Computed values

At the PBEsol ΔSCF on r2SCAN+rVV10 geometries level, a surface Cu atom (bonded to 9 Cu, and to Cl of the adsorbate; level with the adsorbate-free surface's top heavy atom; one of 3 alike) beside reacted SiHCl3 (split into Cl2HSi (on Cu) and Cl (on Cu)) on clean (111) surface of copper (surface coverage 1.14 nm⁻²) (remark: its lab check passed, but had no case like this; other products may be lower) shows a Cu 2p3/2 binding energy (referenced to the Fermi level, calibrated to one measured line) of 932.57 eV and a Cu 2p3/2 CLS relative to the substrate component of -0.24 eV.